| Compound | Case | Functional | Remark | Result |
|---|---|---|---|---|
| interstitial O atom in a TiN(001)/amorphous HfO<sub>2</sub>/TiN(001) structure with 5.2 O/nm² added | 1.8 angstrom from the electrode's outer atomic plane at interface no. 2, 8.6×10¹³ per square centimetre | r²SCAN | one site in one model; the defect moves or rebonds away from this site; includes a wider rearrangement of the stack; not checked against measurements | formation energy with the electron reservoir at the electrode Fermi level and O<sub>2</sub> molecules as the atomic reservoir -1.67 eV |
| oxygen vacancy in an O-excess (5.6 nm⁻²) stack of monoclinic HfO<sub>2</sub>(010) between W(110) electrodes | 3.9 angstrom from the electrode's outer atomic plane at interface no. 1, inside monoclinic HfO<sub>2</sub>, bonding partners 3 Hf, 9.4×10¹³ per square centimetre | LAK | one site in one model; includes a wider rearrangement of the stack; not checked against measurements | formation energy with the electron reservoir at the electrode Fermi level and O<sub>2</sub> molecules as the atomic reservoir 5.88 eV; O scavenging energy with the electrode interior taking up this site's O interstitially (negative = energy gain) 6.54 eV; energy to move O from this site to the nearer interface (negative if favorable) 1.97 eV |
| an O vacancy in a stack of amorphous ZrO2 between TiN(001) electrodes with 5.2 more O per nm² | 7.3 Å from the electrode's outer plane at interface 2, in the amorphous ZrO2, at a site bonded to 3 Zr, 8.6×10¹³ per cm² | HSE06 | one site in one model; the defect moves or rebonds away from this site; includes another atom's leaving its site; only metastable here; includes a wider rearrangement of the stack; a lone defect's would differ; not checked against measurements | formation energy with the electron reservoir at the electrode Fermi level and O<sub>2</sub> molecules as the atomic reservoir 3.73 eV; scavenging energy to move this site's O into the electrode (negative if favourable), on an inner site of the electrode's N, which is pushed towards the interface or into it 3.56 eV; scavenging energy for moving this site's O into an existing N vacancy in the electrode (negative = favourable) -0.61 eV; energy to move O from this site to the nearer interface (negative if favorable) 2.50 eV |
| Al occupying one Zr site in a stack of orthorhombic-phase Hf<sub>0.5</sub>Zr<sub>0.5</sub>O<sub>2</sub> between (111)-oriented TiN electrodes | interface 1, 2.8 Å from the electrode's outermost plane, site with 6 O neighbours, 6.3×10¹³ per cm² | PBEsol | one site in one model; not checked against measurements | formation energy at the electrode's Fermi level, against fcc Al and hcp Zr 0.99 eV |